Calculated properties

With HSE06, we obtain for RbAgCu2I4 (space group P2) a computed E_gap of 3.22 eV.

With HSE06, we obtain for Zn₃(SO₄)₂(TeO₃) (space group P1, No. 1) a computed E_gap of 5.80 eV.

Calculations on FeN (iron mononitride) (space group P6₃mc, No. 186) with r2SCAN yield a computed E_gap of 0.79 eV.

Calculations on LuBiO3 (space group P21/m) with r2SCANh yield a computed E_gap of 3.61 eV.

Calculations on ordered Cr₂As₀.₇₅P₀.₂₅ (space group P4mm, No. 99) with r2SCAN yield a computed E_gap of 0.00 eV.

With r2SCAN, we obtain for Ti2NbMo (space group Fm-3m) a computed E_gap of 0.00 eV.

With HSE06, we obtain for Ba₂BeBiN (space group P2₁/m, No. 11) a computed E_gap of 1.09 eV.

Calculations on ordered YI₀.₅Cl₂.₅ (space group Amm2, No. 38) with HSE06 yield a computed E_gap of 3.59 eV.